Simulation summary

Within WC, ordered Cs₀.₅K₀.₂₅Rb₀.₂₅CaBi (I4mm) (remark: doubtful: it includes the strain energy of another functional's geometry) is found to have an energy of mixing ΔE_mix (reference states: CsRbCa₂Bi₂ and CsKCa₂Bi₂, both in space group P4mm) of 0.064 meV per atom.